Calculated properties

bare Ir(111), band of the Hf-Cl stretch of Cl bonded to Hf and Ir (one mode per cell) at the reacting site after the step HfCl4 → HfCl3* + Cl*, 1.0 nm² cell by r2SCAN+rVV10 (remark: the product may have lower forms) -> average length of the stretching bonds 2.408 Å, Cartesian force constant of the bonded pair projected onto the bond axis 9.6 eV/Å²
clean Ru(0001) surface, band of the C-H stretch of CH3 bonded to C (the higher in wavenumber of 2 such; 2 modes per cell) at the reacting site after the step SiH3(NiPr2) → SiH3* + NiPr2*, 1.0 nm² surface cell by DFT (PBEsol) (remark: the product may have lower forms) -> average length of the stretching bonds 1.104 Å
α-cristobalite SiO2(101) surface with 4.9 single silanol groups per nm², band of the O-H stretch of OH bonded to Hf (the highest in wavenumber of 3 such; one mode per cell) at the reacting site after the step O-HfCl(OH)2* + H2O → O-Hf(OH)3* + HCl (earlier: HfCl4 binds at O-H and loses Cl as HCl, then H2O replaces the grafted group's Cl with OH, releasing HCl (twice)), 1.6 nm² surface cell by r2SCAN+rVV10 (remark: the product may have lower forms) -> average length of the stretching bonds 0.954 Å, Cartesian force constant of the bonded pair projected onto the bond axis 53.3 eV/Å²
Ge(100)-(2×1), with one H on each dimer atom, band of the antisymmetric N-C stretch of CH3 bonded to N (one mode per cell) at the reacting site after the step Ge-H* + SiMe3(NMe2) → Ge-NMe2* + SiHMe3, 1.3 nm² cell by rev-vdW-DF2 (remark: the product may have lower forms) -> average length of the stretching bonds 1.457 Å
GaN(10-10), with one NH2 on each top Ga and one H on each top N, band of the symmetric N-H stretch of weakly hydrogen-bonded NH2 bonded to Ga (2 modes per cell) at the reacting site before the step N-H* + SiMe3(NMe2) → N-SiMe3* + HNMe2, 1.0 nm² cell by r2SCAN+rVV10 -> average length of the stretching bonds 1.020 Å, Cartesian force constant of the bonded pair projected onto the bond axis 39.2 eV/Å², H···N hydrogen bond distance 2.25 Å
clean Mo(110) surface, band of the Mo-C stretch of CH3 bonded to Mo and Si (mixed with the skeletal bend at Si bonded to three C and three Mo; one mode per cell) at the reacting site before the step F* + SiMe3* → SiMe3F (earlier: SiMe3F dissociates at its bond to F), 1.1 nm² surface cell by rev-vdW-DF2 -> average length of the stretching bonds 2.630 Å
4H-SiC(0001) passivated with one OH group per surface silicon, band of the O-H stretch of hydrogen-bonded OH bonded to Si (the 2nd highest in wavenumber of 3 such; one mode per cell) at the reacting site after the step O-H* + Hf(NMe2)4 → O-Hf(NMe2)3* + HNMe2, 1.0 nm² surface cell by r2SCAN+rVV10 (remark: an idealized termination; the product may have lower forms) -> average length of the stretching bonds 0.977 Å, Cartesian force constant of the bonded pair projected onto the bond axis 41.7 eV/Å², H···N hydrogen bond distance 2.15 Å
β-Si3N4(0001) with 6.0 OH and 6.0 NH per nm², band of the O-H stretch of hydrogen-bonded OH bonded to Si (4 modes per cell) at the reacting site before the step O-H* + Hf(NMe2)4 → O-Hf(NMe2)3* + HNMe2, 1.5 nm² cell by DFT (PBEsol) -> average length of the stretching bonds 0.995 Å
Si(001)-2×1 with adsorbed H on all spectator sites, band of the Ge-B stretch of BH2 bonded to Ge and Si (mixed with the Si-B stretch of BH2 bonded to Ge and Si; one mode per cell) at the reacting site after the step B2H6(g) → BH3* + BH3(g) (at the two atoms of one dimer (bare Si and bare Ge)), 2.4 nm² surface cell by r2SCAN+rVV10 (remark: the product may have lower forms) -> average length of the stretching bonds 2.109 Å, Cartesian force constant of the bonded pair projected onto the bond axis 6.7 eV/Å², contribution of the assigned motion to the band 56 %
(10-10) face of AlN whose topmost Al atoms each carry one NH2 and whose topmost N atoms each carry one H, band of the Al-N stretch of NH2 bonded to Al and Hf (mixed with the antisymmetric Al-N stretch of NH bonded to three Al; one mode per cell) at the reacting site after the step N-H* + HfCl4 → N-HfCl3* + HCl, 0.9 nm² surface cell by DFT (PBEsol) (remark: the product may have lower forms) -> average length of the stretching bonds 1.915 Å
hydroxylated m-HfO2(-111) (2.3 terminal OH and 2.3 μ-OH per nm²), band of the Si-O stretch of O bonded to Hf and Si (one mode per cell) at the reacting site after the step O-H* + Si2Cl6 → O-Si(SiCl3)Cl2* + HCl (SiCl3 = trichlorosilyl), 1.3 nm² surface cell by DFT (PBEsol) (remark: the product may have lower forms) -> average length of the stretching bonds 1.653 Å
bare W(110), band of the symmetric W-F stretch of F bonded to two W (mixed with the W-F stretch of F bonded to Mo and W; one mode per cell) at the reacting site after the step MoF6 → MoF5* + F*, 1.1 nm² cell by DFT (PBEsol) (remark: the product may have lower forms) -> average length of the stretching bonds 2.110 Å